Computed values

- La6C2NCl3 (C2/m): DFT-r2SCAN resistivity–mean free path product along the worst axis 130 ×10⁻¹⁶ Ω m²
- Pd5Te7 (C2/m): DFT-r2SCAN resistivity–mean free path product along the worst axis 29.1 ×10⁻¹⁶ Ω m²
- Zn2FeIrO6 (P21/c): r2SCAN+U resistivity–mean free path product along the worst axis 478 ×10⁻¹⁶ Ω m², transport spin polarization 100 %
- Ni3RuPt (P-1): DFT-r2SCAN resistivity–mean free path product along the worst axis 12.9 ×10⁻¹⁶ Ω m², transport spin polarization -5 %